crystal	case	functional	remark	result
cyclo[CCH(O)CHCHCHCH<sub>2</sub>](ads) on Rh(211)	-	optB88-vdW//rev-vdW-DF2	the same calculation in rev-vdW-DF2 missed its lab check	energy of formation from H<sub>2</sub>O(g), CH<sub>4</sub>(g) and H<sub>2</sub>(g) 5.44 eV
CH<sub>3</sub>C(CH<sub>2</sub>)(CH<sub>3</sub>)N adsorbed on the Mo(110) surface	-	RPBE//rev-vdW-DF2	the same calculation in rev-vdW-DF2 missed its lab check	energy of formation from CH<sub>4</sub>(g), NH<sub>3</sub>(g) and H<sub>2</sub>(g) 3.08 eV
CCHC(CC)CHCHCC adsorbed on the Ru(0001) surface	-	RPBE//rev-vdW-DF2	the same calculation in rev-vdW-DF2 missed its lab check	formation energy referenced to gas-phase CH<sub>4</sub> and H<sub>2</sub> 13.08 eV
self-trapped holes (a peroxide at charge +2) in amorphous In-Ga-Zn oxide (In:Ga:Zn = 3:1:2)	on atoms within a few Å of an O site at the top of the valence band, originally bonded to Zn at 1.96 Å, In at 2.05 Å, In at 2.07 Å, Fermi level at the conduction band minimum, against the perfect film	hybrid DFT (HSE06)	a learned potential made the glass; not checked against measurements, and a related check on crystals missed; one site in one model	formation energy in charge state +2 2.74 eV
substitutional chlorine impurity (Cl_O) in low-density (5.24 g cm⁻³) amorphous InGaZnO<sub>4</sub>	site: O, original coordination: 2 Ga (1.82, 1.89 Å) + 1 Zn (2.03 Å), Fermi level: CBM, reference states: ½Cl<sub>2</sub> and ½O<sub>2</sub>	hybrid DFT (HSE06)	a learned potential made the glass; not checked against measurements; one site in one model	formation energy in charge state +1 1.25 eV; formation energy in charge state -1 1.79 eV
Me-amd adsorbed on Si-terminated IrSi(011) (axes b < a < c)	Me-amd: N,N'-dimethylacetamidinate	RPBE//rev-vdW-DF2	the same calculation in rev-vdW-DF2 missed its lab check	energy of formation from CH<sub>4</sub>(g), NH<sub>3</sub>(g) and H<sub>2</sub>(g) 4.25 eV
O at an interstitial site in amorphous In-Ga-Zn oxide (In:Ga:Zn = 5:1:3 at. ratio)	at a site where it rests at charge 0 as a peroxide ion, with O bonded to In at 2.15 Å, In at 2.15 Å, Ga at 2.33 Å, and O bonded to Ga at 1.91 Å, In at 2.51 Å, Fermi level at the conduction band minimum, against ½O2	DFT (r2SCAN)	a learned potential made the glass; not checked against measurements, and a related check on crystals missed; one site in one model	formation energy in charge state 0 0.67 eV; formation energy in charge state -2 -0.49 eV
V_O in amorphous In-Ga-Zn-O (In:Ga:Zn = 3:1:1 at. ratio)	mean over 4 sites with 3 In around the O site, Fermi level at the conduction band minimum, against ½O2	hybrid DFT (HSE06)	a learned potential made the glass; not checked against measurements; some of its traps are shallow in r2SCAN, and may ionise in a larger cell	formation energy in charge state 0 3.00 eV
O at an interstitial site in amorphous In-Ga-Zn oxide (In:Ga:Zn = 1:1:2 at. ratio)	at a site where it rests at charge 0 as a peroxide ion, with O bonded to Ga at 1.89 Å, Ga at 1.97 Å, and O bonded to Zn at 2.10 Å, In at 2.14 Å, Fermi level at the conduction band minimum, against ½O2	HSE06 (relaxed in HSE06)	a learned potential made the glass; not checked against measurements, and a related check on crystals missed; one site in one model; includes a lasting rearrangement of the glass	formation energy in charge state -2 -1.18 eV
interstitial H2O (molecular or as 2 OH) in a-In-Ga-Zn-O with In:Ga:Zn = 1:1:4	at a site beside a void where it rests at charge 0 as two hydroxyls, with O bonded to Zn at 2.06 Å, Zn at 2.14 Å, In at 2.20 Å, and O bonded to Zn at 2.06 Å, In at 2.20 Å, Fermi level at the conduction band minimum, against water vapour	DD-PBE0	a learned potential made the glass; not checked against measurements, and a related check on crystals missed; without dispersion; one site in one model	formation energy in charge state 0 -1.17 eV
Rh(CH3CH(CH2)CH3)F adsorbed on Al/Rh-terminated RhAl(110)	-	RPBE//rev-vdW-DF2	the same calculation in rev-vdW-DF2 missed its lab check	formation energy w.r.t. Rh(s) + CH<sub>4</sub>(g) + HF(g) + H<sub>2</sub>(g) 3.80 eV
MoBr adsorbate on the mixed molybdenum/nitrogen termination of beta-Mo<sub>2</sub>N(001)	-	RPBE//rev-vdW-DF2	the same calculation in rev-vdW-DF2 missed its lab check	formation energy with Mo(s), HBr(g) and H<sub>2</sub>(g) as reference states -0.16 eV